First-principles data

r2SCAN gives 197Au Mössbauer spectroscopy of Pd$_{2}$PtCu$_{2}$Au$_{2}$ in No. 12 a gold quadrupole splitting Δ of -0.59 mm/s, a main component V$_{zz}$ of the EFG tensor at Au of -5.18 ×10²¹ V/m² and a quadrupole asymmetry parameter for gold of 0.67. r2SCAN+rVV10 gives the 197Au Mössbauer spectrum of Ba8AuP5 in I-4 a gold quadrupole splitting Δ of 0.03 mm/s, a main component V$_{zz}$ of the EFG tensor at Au of 0.33 ×10²¹ V/m² and a quadrupole asymmetry parameter for gold of 0.00. r2SCAN predicts that 197Au Mössbauer spectroscopy of Rb$_{4}$AuSb in No. 15 has a gold quadrupole splitting Δ of -2.14 mm/s, a main component V$_{zz}$ of the EFG tensor at Au of -20.1 ×10²¹ V/m² and a quadrupole asymmetry parameter for gold of 0.07. r2SCAN+rVV10 predicts that the 193Ir Mössbauer spectrum of SnIrSe3 in P21/m has an iridium quadrupole splitting Δ of 1.34 mm/s, a main component V$_{zz}$ of the EFG tensor at Ir of 8.44 ×10²¹ V/m² and a quadrupole asymmetry parameter for iridium of 0.45. r2SCAN predicts that the 119Sn Mössbauer spectrum of La4SnSi in P21/m has a tin quadrupole splitting Δ of -0.46 mm/s, a main component V$_{zz}$ of the EFG tensor at Sn of 5.01 ×10²¹ V/m² and a quadrupole asymmetry parameter for tin of 0.78. r2SCAN gives the 197Au Mössbauer spectrum of CuAgAu in C2/m a gold quadrupole splitting Δ of 0.79 mm/s, a main component V$_{zz}$ of the EFG tensor at Au of 6.80 ×10²¹ V/m² and a quadrupole asymmetry parameter for gold of 0.77. r2SCAN gives 193Ir Mössbauer spectroscopy of Tl$_{2}$IrF$_{6}$ in No. 139 an iridium quadrupole splitting Δ of -6.34 mm/s, a main component V$_{zz}$ of the EFG tensor at Ir of -41.1 ×10²¹ V/m² and a quadrupole asymmetry parameter for iridium of 0.00. r2SCAN gives the 193Ir Mössbauer spectrum of LuIrGe in Pnma an iridium quadrupole splitting Δ of -2.47 mm/s, a main component V$_{zz}$ of the EFG tensor at Ir of -14.2 ×10²¹ V/m² and a quadrupole asymmetry parameter for iridium of 0.91. r2SCAN predicts that the 193Ir Mössbauer spectrum of CoRh6Ir in P4/mmm has an iridium quadrupole splitting Δ of 0.42 mm/s, a main component V$_{zz}$ of the EFG tensor at Ir of 2.74 ×10²¹ V/m² and a quadrupole asymmetry parameter for iridium of 0.00. r2SCAN gives 197Au Mössbauer spectroscopy of Sc$_{5}$Pt$_{4}$Au in No. 123 a gold quadrupole splitting Δ of 0.54 mm/s, a main component V$_{zz}$ of the EFG tensor at Au of 5.12 ×10²¹ V/m² and a quadrupole asymmetry parameter for gold of 0.00. r2SCAN+rVV10 predicts that the 197Au Mössbauer spectrum of RbAuPo in Pmma has a gold quadrupole splitting Δ of -4.11 mm/s, a main component V$_{zz}$ of the EFG tensor at Au of -36.2 ×10²¹ V/m² and a quadrupole asymmetry parameter for gold of 0.66. r2SCAN predicts that 197Au Mössbauer spectroscopy of SrAgAu in No. 187 has a gold quadrupole splitting Δ of 2.45 mm/s, a main component V$_{zz}$ of the EFG tensor at Au of 23.1 ×10²¹ V/m² and a quadrupole asymmetry parameter for gold of 0.00.